Simulation summary

Q: What does MS-B86bl give for Hf2ZrIr6Pt3 [No. 12] ((001) plane strained biaxially by +1.5%, remaining dimensions unchanged)?
A: The near-Fermi-level density of states (DOS, window half-width ≈ 0.4 eV) is 0.506 states/eV per atom, the elastic strain energy is 14.58 meV/atom and the mean in-plane normal stress in the tension-positive convention is 9.854 GPa.

Task: estimate the AM05 result for Ta2NbRu [No. 123].
Answer: near-Fermi-level density of states (DOS, window half-width ≈ 0.4 eV) 0.571 states/eV per atom

Task: estimate the r2SCAN+rVV10 result for VTiMo2Te8 [Pmm2].
Answer: near-Fermi-level density of states (DOS, window half-width ≈ 0.4 eV) 0.519 states/eV per atom, spin polarization near the Fermi level -7.28 % and maximum local spin moment 1.287 Bohr magnetons

Task: estimate the DFT-PBEsol result for SrLaPd2As2 [No. 12].
Answer: near-Fermi-level density of states (DOS, window half-width ≈ 0.4 eV) 0.362 states/eV per atom

Task: estimate the r2SCAN+SOC result for Ru3ZnSiGe [No. 139].
Answer: near-Fermi-level density of states (DOS, window half-width ≈ 0.4 eV) 0.580 states/eV per atom

Task: estimate the r2SCAN+SOC result for ordered Pd3In1.5Ga0.5Hf [No. 65].
Answer: near-Fermi-level density of states (DOS, window half-width ≈ 0.4 eV) 0.344 states/eV per atom and ΔE_mix vs. P4/mmm Pd2InHf and P4/mmm Pd2InGa -16.39 meV/atom

Task: estimate the DFT (r2SCAN) result for TiMnAlGa [I4/mmm].
Answer: near-Fermi-level density of states (DOS, window half-width ≈ 0.4 eV) 0.632 states/eV per atom, spin polarization near the Fermi level -20.34 % and maximum local spin moment 3.421 Bohr magnetons

Q: What does DFT (LDA) give for La2CoRhSi6 [No. 38]?
A: The near-Fermi-level density of states (DOS, window half-width ≈ 0.4 eV) is 0.362 states/eV per atom.

Q: What does PBEsol+D3(BJ) give for Ba2Bi2O5 [Ima2] (on the lattice of Ba2In2O5)?
A: The near-Fermi-level density of states (DOS, window half-width ≈ 0.4 eV) is 0.146 states/eV per atom.

Q: What does DFT-PBEsol give for SrZn5 [No. 191]?
A: The near-Fermi-level density of states (DOS, window half-width ≈ 0.4 eV) is 0.376 states/eV per atom.

Q: What does r2SCAN+rVV10 give for D022 NbAl3 [No. 139]?
A: The near-Fermi-level density of states (DOS, window half-width ≈ 0.4 eV) is 0.160 states/eV per atom.

Task: estimate the mBEEF result for HfNb2C2 [No. 12].
Answer: near-Fermi-level density of states (DOS, window half-width ≈ 0.4 eV) 0.310 states/eV per atom